DFT results

formula, symmetry, system, expt., theory, remark, E_vac − E_VBM [eV]
romarchite (stannous oxide), -, "two-dimensional crystal, 1-layer", "SnO (P4/nmm): ionisation energy 4.65 eV (film, p-type, measured in air, photoelectron spectroscopy in air)", r²SCAN+D3(BJ), -, 5.79
InGaPAs(11-20) surface, "P3m1, no. 156", film thickness 6.1 Å, -, HSEsol, -, 5.75
GeSc₂SeTe₃(010) surface, "Imm2, no. 44", film thickness 5.9 Å, -, PBE, -, 4.74
As2Sb2SeTe5, Pm, "sheet, 2 layers", -, HSE06, doubtful, 4.66
InGa₂Sb₃(010) surface, "Cm, no. 8", film thickness 13.5 Å, -, PBE, -, 4.48
AlB2N3, -, sheet, -, HSE06, -, 6.22
Sc₂AlIn₃N₆(010) surface, "C2/m, no. 12", film thickness 14.3 Å, -, r2SCAN, -, 4.03
ZnSiCS, R3m, "(11-20) surface, 8.2 Å film", -, PBEsol, -, 4.87
HfO2, P42/nmc, "(100) surface, 14.4 Å film", -, PBE, -, 5.84
SnSSe, "C2/m, no. 12", "two-dimensional crystal, 1-layer", -, LDA, -, 6.28
InSc2N3, Immm, "(010) surface, 6.8 Å film", -, LDA, -, 4.40
InSbSe3, R3m, "sheet, 1 layer", -, PBE+D3(BJ), doubtful, 5.77
Pb₄S₃Se(11-20) surface, "R-3m, no. 166", film thickness 4.2 Å, -, PBEsol, -, 4.83
vacancy-ordered double perovskite cesium hexabromoplatinate(110) surface, "Fm-3m, no. 225", film thickness 11.7 Å, -, r2SCAN, -, 6.60
Pb₅SnO₆, "Pm, no. 6", "two-dimensional crystal, 1-layer", -, LDA, doubtful, 4.49
GeSiO₄(110) surface, "I4₁md, no. 109", film thickness 8.7 Å, -, PBE, -, 8.39
alpha-cristobalite GeO2, P41212, "(001) surface, 5.5 Å film", -, LDA, -, 8.10
In2GaAlSb4, R3m, "(11-20) surface, 11.4 Å film", -, PBE, -, 4.60
GaAlAsSb(11-20) surface, "P3m1, no. 156", film thickness 6.3 Å, -, HSE06@PBE, -, 5.40
MgCdSe₂(110) surface, "I-42d, no. 122", film thickness 17.0 Å, -, PBE+D3, -, 6.01
wurtzite AlP, P63mc, "(10-10) surface, 16.8 Å film", -, PBE, -, 5.68
TlNaF₂(11-20) surface, "R-3m, no. 166", film thickness 5.2 Å, -, PBEsol, -, 4.87
MgZnO₂(010) surface, "C2/m, no. 12", film thickness 4.5 Å, -, RPBE, -, 3.79
Li₂CuAlAs₂(11-20) surface, "R3m, no. 160", film thickness 4.1 Å, -, PBE, -, 3.77
chalcopyrite CdGeAs2, I-42d, "(110) surface, 6.4 Å film", -, HSE06, -, 5.55
Zn₃S₂Se(11-20) surface, "P3m1, no. 156", film thickness 3.9 Å, -, PBE, -, 5.96
zinc tin nitride(11-20) surface, "R3m, no. 160", film thickness 3.4 Å, -, LDA, -, 5.76
Nowotny–Juza LiCdAs(110) surface, -, film thickness 11.2 Å, -, PBE, -, 4.23
diamond cubic Si, Fd-3m, "(001) surface, 4.1 Å film, hydrogen-capped", -, HSE06, -, 6.22
antifluorite magnesium silicide(111) surface, -, film thickness 18.3 Å, -, RPBE, -, 3.17
SnSiO₄(100) surface, "Pmn2₁, no. 31", film thickness 7.5 Å, -, PBE+D3(BJ), doubtful: the cell's symmetry or starting geometry may have kept it from a lower structure, 6.45
MgCdZn₃S₅(11-20) surface, "R3m, no. 160", film thickness 3.8 Å, -, r2SCAN, -, 6.28